* In2Ga2PAs3 (Pm), neutral As-on-In antisite (site 2 of 4), 32-atom cell, from the pure elements: DFT (LDA) (remark: doubtful: it includes the strain energy of another functional's geometry) defect formation energy 1.56 eV
* V3Fe (P4/mmm): DFT-r2SCAN electronic DOS in a window of about ±0.4 eV centered on the Fermi energy 0.708 states/eV per atom
* AgZn7Ga4 (P-3m1), neutral Zn vacancy (site 1 of 4), 48-atom cell: DFT-r2SCAN average outward displacement of the defect's nearest neighbors -0.068 Å, maximum change in position of a host atom 0.180 Å
* tetragonal Sc2MnPd9 (P4/mmm, #123), neutral Mn-on-Pd antisite (Mn_{Pd}) (site 1 of 4), 24-atom cell, from the pure elements: DFT-PBEsol defect formation energy 0.33 eV
* tetragonal Ti2Pt (I4/mmm, #139), (100) facet, 7.8 Å film: r²SCAN+SOC surface energy 2.45 J m⁻²
* orthorhombic Cu2HgSnSe4 (Amm2, #38): v2-sregTM electronic DOS in a window of about ±0.4 eV centered on the Fermi energy 0.312 states/eV per atom
* Zn4Ge4TeSe3 (P3m1): DFT-HSE06 (remark: doubtful: this method may have relaxed the cell to another structure than the given one) ΔH_f 0.01 eV atom⁻¹
* ZrNb2C3 (Immm), (010) surface, 9.0 Å film: DFT-PBEsol surface energy 1.63 J m⁻²